Simulation summary

Q: What does r2SCAN-D4/SMD//B3LYP-D4 give for B–O bond breaking by H2PO4⁻(aq) in the BF2-OSi(OH)3 cluster model of borosilicate glass (extra explicit waters: 3, etchant: 1 M, mechanism: associative) (remark: this method missed its lab check; rough, as its top isn't a saddle)?
A: The largest free energy barrier at 25 °C measured from the reactants or any preceding minimum is 69.3 kJ/mol and the log10(k_Eyring/s⁻¹) per bond at 25 °C with 1 mol/L etchant is 0.6.

Task: estimate the r2SCAN+rVV10 result for t-PbZr0.5Ti0.5O3(001) (space group P4mm) between TiC(001) electrodes in short circuit (16 cation planes thick, ending in (Zr,Ti)O2 below and PbO above, ordered alloy, rock-salt TiC strained to fit the film, abrupt single-domain model, polarized toward the top interface) (remark: not checked against measurements; the electrode is strained by up to 7.7%; carriers spilled into the film in r2SCAN+rVV10, so barriers and fields reflect a pinned band edge, not the interface).
Answer: normalized out-of-plane polarization P/P_bulk in the middle of the film 90 %